Computed values

r2SCAN+rVV10 gives SrSbF5 [Pbcm] a magnetic moment of 0.00 μB per atom.
DFT (r2SCAN) predicts that RuLuGe₂ [Pbam] has a magnetic moment of 0.00 μB per atom.
DFT (r2SCAN) predicts that a (102)-oriented OsMn₃V₄ surface [Pmmm] has a surface energy of 2.66 J/m².
RPBE predicts that CrTiAs [P-62m] (compare: mixture) has a volume in RPBE of 14.93 Å³ per atom, a formation energy in RPBE of -0.497 eV per atom and a largest moment on an atom in RPBE of 1.63 μB.
DFT (r2SCAN) predicts that a (103)-oriented Al₄GaFe₅ surface [P4/mmm] has a surface energy of 1.73 J/m².
r2SCAN+rVV10 gives a (110)-oriented Na₃AsS₄ surface [I-43m] a surface energy of 0.43 J/m².
DFT (r2SCAN) gives CuBaSF [P4/nmm] a share of the positive part of the expansion at 300 K that modes with a negative Grüneisen parameter cancel, by r2SCAN of 0.00 %, a lowest thermal expansion in any direction at 300 K by r2SCAN of 11.6 10⁻⁶/K and a highest thermal expansion in any direction at 300 K by r2SCAN of 29.3 10⁻⁶/K.
DFT (r2SCAN) predicts that Ni₂CaSiP [P4/nmm] has a density of 5.02 g/cm³, an energy above competing phases of 12 meV/atom, a cohesive energy of 4.71 eV/atom and a states at Fermi level of 0.53 per eV per atom.